* Li9NTe3 (space group Pm-3m): DFT (r2SCAN) volume 17.2 Å³/atom